DFT results

PBEsol predicts that Hf$_{2}$CSi (No. 31) has a K$_{0}$ of 69 GPa.
HSE06 predicts that Hf$_{3}$Sb (No. 223) has a K$_{0}$ of 116 GPa.
LDA predicts that ZnRbAs (No. 187) has a K$_{0}$ of 43 GPa.
rev-vdW-DF2 gives In$_{3}$BN$_{4}$ (No. 215) a K$_{0}$ of 159 GPa.
HSE06 gives SrZn2Pd3 (P6/mmm) a K$_{0}$ of 92 GPa.
PBEsol gives V$_{2}$NbTaN$_{4}$ (No. 25) a K$_{0}$ of 348 GPa.
PBEsol gives ZnRh$_{2}$Ge (No. 123) a K$_{0}$ of 205 GPa.
HISS gives PbMg$_{2}$GePAs$_{3}$ (No. 1) a K$_{0}$ of 60 GPa.